{"formula": "Ga4P3As", "sg": "Cm", "case": "+3% uniaxial strain along [010], other dimensions held", "xc": "GFN1-xTB (tight binding)", "strain energy Es [meV atom⁻¹]": 7.174, "applied uniaxial stress (σ > 0 for tension) [GPa]": 3.264}
{"formula": "Ru2MoSi6", "sg": "I4/mmm", "xc": "SCAN", "remark": "doubtful: it includes the strain energy of another functional's geometry", "ΔHf [eV atom⁻¹]": -0.30}